First-principles data

Task: estimate the r2SCAN+rVV10//rev-vdW-DF2 result for the reaction MoO2(CH3C(O)CC(CH3)O)(acac)* → MoO2(acac)* + CH3C(O)CC(CH3)O* on Mo(110) (acac: acetylacetonate) (remark: this method puts whole depositions too far uphill; close to its periodic image, so may depend on the cell's size).
Answer: reaction energy (each species adsorbed separately) -0.88 eV

Q: What does rev-vdW-DF2//r2SCAN+rVV10 give for the reaction Hf(NMe2)4 → C8H23HfN4* + H* (by C-H scission; Hf(NMe2)4 = tetrakis(dimethylamido)hafnium) at a full inhibitor layer of bis(dimethylamino)dimethylsilane (bound by SiMe2(NMe2)2 → SiC6H17N2* + ½ H2; 1.9 per nm²), less one molecule per cell, on bare Ru(0001) (1.57 nm² cell) (remark: not checked against measurements)?
A: The reaction energy (from the separated reactants to the adsorbed products) is -1.31 eV.

Q: What does RPBE//rev-vdW-DF2 give for Rh(211): cyclo[CH(CH3)CH2CH2CH2CH2]* → cyclo[C(CH3)CH2CH2CH2CH2]* + H* (remark: not checked against measurements)?
A: The reaction energy (each species adsorbed separately) is 0.01 eV.